Calculated properties

F1 O4 P1 Sn1 (Pnma) by r2SCAN meta-GGA → rms displacement at 298 K (O, a) 0.120 Å, rms displacement at 298 K (O, b) 0.111 Å, rms displacement at 298 K (O, c) 0.095 Å, rms displacement at 298 K (F, a) 0.073 Å, rms displacement at 298 K (F, b) 0.136 Å, rms displacement at 298 K (F, c) 0.104 Å